crystal, symmetry, functional, remark, result
ErFeO3, "Pnma, no. 62", r2SCAN+U, 4f moments left out, log-log slope of magnetic moment versus volume 0.12; B 198 GPa
YScAu2Ga2, P-3m1, r2SCAN, -, reflectance at a wavelength of 450 nm 43 %; reflectance at a wavelength of 550 nm 50 %; reflectance at a wavelength of 633 nm 51 %; reflectance at a wavelength of 650 nm 50 %
MnFe2, "C2/m, no. 12", r2SCAN, -, Bader partial charge averaged over Mn sites 0.19 e; Bader partial charge averaged over Fe sites -0.10 e
Pd6Sn2Te, "P-62m, no. 189", r2SCAN, -, number of electrons in occupied 5s states per Te atom 1.8; E_F-referenced center of mass of the occupied Te 5s partial DOS -12.66 eV; number of electrons in occupied 5p states per Te atom 4.0; E_F-referenced center of mass of the occupied Te 5p partial DOS -5.31 eV
Cs6HBr5, "C2/m, no. 12", r2SCAN+rVV10, -, hole mass 6° off [10−1] 22 mₑ
BaAl2Sb2O7, "R32, no. 155", r2SCAN, -, conduction-band density-of-states effective mass 3.4 mₑ; effective density of states in the conduction band at 300 K 1.6e+20 per cm³; energy separation to the next conduction band 1.21 eV; m_h* 2.3 mₑ; hole DOS mass m_dh 2.4 mₑ; VB effective density of states at 300 K 9.2e+19 per cm³
NiRh2Se4, C2/m, r2SCAN, -, Bader partial charge averaged over Ni sites 0.63 e; Bader partial charge averaged over Rh sites 0.32 e; Bader partial charge averaged over Se sites -0.32 e
RbCd2Cl5, "Cmcm, no. 63", r2SCAN+rVV10, -, mean atomic volume 26.4 Å3/atom